Crystal  Space group  Case  Functional  Remark  Result
Ta$_{3}$Nb$_{3}$P$_{4}$N$_{2}$  #1  -  PET-OMat-S (machine-learned potential)  -  shear modulus (Hill average) 108.9 GPa; Young's modulus (Hill average) 280.1 GPa; highest zone-centre vibration of the computed cell 464.4 cm⁻¹; energy of mixing from TaNbP2 and TaNbN2 in the C2 structure 267.6 meV/atom; Poisson's ratio (Hill average) 0.286; longitudinal speed of sound in a polycrystal 6.248 km/s
2H beta-GaSe  -  nanosheet, 1-layer slab  PBE+D3(BJ)  -  cleavage energy 0.30 J/m²
BiSbTe$_{3}$  #160  nanosheet, 1-layer slab  PBE0@PBE  -  calculated band gap 1.77 eV
RuAl  #166  neutral $\mathrm{Ru_{Al}}$ defect, in-plane strain: -1.5% biaxial, plane: (111), cell size: 32 atoms, μ_Ru at the Ru-rich limit  PBE  doubtful: it includes the strain energy of another functional's geometry  defect formation energy 1.24 eV
Ti$_{2}$Si$_{3}$C$_{5}$  #156  neutral $\mathrm{V_{Si}}$ defect (site 1 of 3), supercell of 30 atoms  PBE0  doubtful: the moment doesn't fit the electron count, so bands are partly filled on this k-mesh  calculated gap between filled and empty levels 0.000 eV; net spin moment of the cell 0.667 μB; largest spin moment on one atom 0.337 μB
EuGe2  P6/mmm  -  PBE  -  calculated band gap 0.00 eV
HfSn$_{3}$O$_{8}$  #12  neutral $\mathrm{V_{O}}$ defect (site 3 of 3), supercell of 36 atoms  PBEsol  -  calculated widest gap near the Fermi level 1.687 eV; calculated gap between filled and empty levels 1.687 eV
Pb$_{4}$Se$_{3}$Te  #166  neutral $\mathrm{V_{Se}}$ defect (site 1 of 2), supercell of 32 atoms  PBEsol  -  mean outward shift of the defect site's first shell of neighbours -0.071 Å; largest shift of a host atom 0.140 Å